First-principles data

Compound  Symmetry  Method  Remark  E$_f$ [eV per atom]
Mg$_3$BeSeTe$_3$  Pmm2  PBEsol+D3  doubtful: it includes the strain energy of another functional's geometry  -0.8
In4AlAs2Bi3  Imm2  AM05  doubtful: it includes the strain energy of another functional's geometry  0.0
RbLiWO$_4$  I-4  r²SCAN+D3(BJ)-ATM  -  -2.4
ZrRhNiCu  Pmmm  HSE06  -  -0.6
NbOBr2  C2  HSE06+D3(BJ)  -  -1.8
Zr$_3$Ir$_2$NiZnAl$_2$  Amm2  PBEsol  -  -0.8
CdIn$_2$SnN$_4$  I-42m  PBEsol+D3  -  -0.1
titanium orthosilicate  F-43m  PBEsol  -  -3.0
V3Mo3Ge2  R32  MACE-MPA-0 (machine-learned potential)  -  -0.3
Mg$_2$La$_4$TlGaN$_2$  I4/mmm  HSE06  -  -0.8
CaYAuAg  F-43m  HSE06  -  -0.5
TaNbNi$_2$  P4/mmm  rSCAN  -  -0.1
InGaB$_2$Sb$_4$  Amm2  r²SCAN  -  0.3
MgCdZn$_3$Se$_5$  R3m  PBEsol  -  -0.7
SrIn$_2$PbCl$_6$  R3  PBEsol  -  -1.4
K$_2$I$_3$Br  C2/m  PET-OMAD-S (machine-learned potential)  -  -1.1
Zr$_2$AlN  R-3m  r²SCAN+rVV10  -  -1.2
AgAsO$_2$  P2$_1$/m  SevenNet-0 (machine-learned potential)  -  -0.7
CaLaRhCo  Amm2  PBEsol  -  -0.2
Al$_2$AsP  C222  r²SCAN  -  -0.7
SnGe4Pb  P3m1  TPSS  doubtful: it includes the strain energy of another functional's geometry  0.2
K2MgHfTe4  I-42m  r²SCAN  -  -1.1
ZnCdCl4  P2221  PET-MAD-S 1.6 (machine-learned potential)  -  -1.3
TaW2Ga  P4/mmm  r²SCAN+rVV10  -  0.1